Within PBEsol, tetragonal MnCoFe2 intermetallic (P4/mmm) (-0.75% uniaxial strain along [001]) is found to have a volume of 11 Å³/atom.

Within r2SCAN, rhombohedral manganese chromium titanium sulfide Mn2CrTiS6 (R3) (remark: not the ground state) is found to have a volume of 18 Å³/atom.